Simulation summary

| crystal | symmetry | system | functional | remark | lowest resonant phonon-scattering frequency (sharp or broad, from the scattering phase shifts) [THz] |
|---|---|---|---|---|---|
| 4H-SiC | P63mc | Bi on C's site, 4H polytype, hexagonal (h) C site, charge +1 | PBEsol (partly with r2SCAN force constants) + T-matrix | not checked against measurements; the defect's scattering is probably a little low; a charged defect's resonance can depend on the cell's size; from a small supercell, whose images affect the defect strongly | 2.9 |
| wurtzite AlN | P63mc | B on N's site, charge -2 | r2SCAN + T-matrix | not checked against measurements; the defect's scattering is probably a little low; a charged defect's resonance can depend on the cell's size; the change in the bonds probably reaches beyond the atoms calculated | 3.1 |
| C | Fd-3m | Cl on C's site, charge +1 | r2SCAN + T-matrix | not checked against measurements | 11 |
| ZnInGaO4 | R3m, #160 | Al_Ga, ordered cell, neutral defect | r2SCAN + T-matrix | not checked against measurements; the real, disordered material conducts heat much less well | 4.9 |